Q: What does r2SCAN+rVV10 give for Ba2HgO2At2 [C2/m]?
A: The main component V$_{zz}$ of the EFG tensor at Hg is -64.3 ×10²¹ V/m² and the η of the EFG at Hg is 0.13.

Q: What does r²SCAN give for Y$_{2}$Pt$_{4}$AuGa$_{3}$ [P-4m2]?
A: The main component V$_{zz}$ of the EFG tensor at Au is -16.6 ×10²¹ V/m², the η of the EFG at Au is 0.00, the absolute value of the nuclear quadrupole coupling constant of gold is 219 MHz and the highest nuclear quadrupole resonance frequency of gold is 110 MHz.

Task: estimate the r²SCAN result for Nb$_{3}$Co$_{3}$Ir$_{2}$ [Pmmm].
Answer: main component V$_{zz}$ of the EFG tensor at Ir 6.25 ×10²¹ V/m², η of the EFG at Ir 0.80, absolute value of the nuclear quadrupole coupling constant of iridium 123 MHz and highest nuclear quadrupole resonance frequency of iridium 68.0 MHz

Task: estimate the r²SCAN result for PtCu$_{4}$ [I4/m].
Answer: main component V$_{zz}$ of the EFG tensor at Pt 0.94 ×10²¹ V/m² and η of the EFG at Pt 0.00

Q: What does r2SCAN+rVV10 give for RbBiHgCl$_{6}$ [P-31c]?
A: The main component V$_{zz}$ of the EFG tensor at Hg is -0.107 ×10²¹ V/m², the η of the EFG at Hg is 0.00, the absolute value of the nuclear quadrupole coupling constant of mercury is 0.998 MHz and the highest nuclear quadrupole resonance frequency of mercury is 0.499 MHz.

Q: What does r²SCAN give for Ti$_{5}$Rh$_{4}$Pt [P4/mmm]?
A: The main component V$_{zz}$ of the EFG tensor at Pt is -6.43 ×10²¹ V/m² and the η of the EFG at Pt is 0.00.

Task: estimate the r²SCAN result for VPdPtAu [P4mm].
Answer: main component V$_{zz}$ of the EFG tensor at Pt 8.80 ×10²¹ V/m², η of the EFG at Pt 0.50, main component V$_{zz}$ of the EFG tensor at Au 6.55 ×10²¹ V/m² and η of the EFG at Au 0.17

Q: What does r2SCAN+U give for Rb$_{3}$CuHg$_{2}$F$_{9}$ [C2/m]?
A: The main component V$_{zz}$ of the EFG tensor at Hg is -9.83 ×10²¹ V/m² and the η of the EFG at Hg is 0.30.